DFT results

[PET-OMat-S (machine-learned potential)] La₂MnO₄ (I4/mmm) (remark: not the ground state): shear modulus (Hill average) = 48.40 GPa, Young's modulus (Hill average) = 127.8 GPa, elastic constant C11 = 202.2 GPa, elastic constant C12 = 137.6 GPa, elastic constant C13 = 57.13 GPa, elastic constant C33 = 177.7 GPa
[HSE12] LaCuTe (P-6m2), on the lattice of LaPdTe: lowest optical phonon at the zone centre (negative if imaginary) = -53.96 cm⁻¹
[HSE06] SrIn₂O₄ (Pnma): theoretical band gap = 3.48 eV [measured: band gap 3.6 eV (tunnel structure)]
[HSEsol] Bi2Te3-type In2Te3 (R-3m), +2.4% uniaxial strain along [0001]: density of states within about 0.2 eV of the Fermi level = 0.232 states/eV per atom
[r2SCAN+D3(BJ)] ZrTiSe6 (Pm): volume = 22.8 Å³ per atom
[PBEsol] Cd₅HgSSe₅ (R3) (remark: without LO-TO splitting): top optical phonon = 261 cm⁻¹
[rVV10] tetragonal CHN, P = 3 GPa (remark: without LO-TO splitting): top optical phonon = 3098 cm⁻¹
[PET-OMat-S+D3(BJ) (machine-learned potential)] KInS (P2₁/m): volume = 29.6 Å³ per atom